Simulation summary

HSE gives triclinic Y7Cu16TiO32 (P1, No. 1) (remark: the magnetic order is undecided) a magnetic moment of 0.16 μB per atom.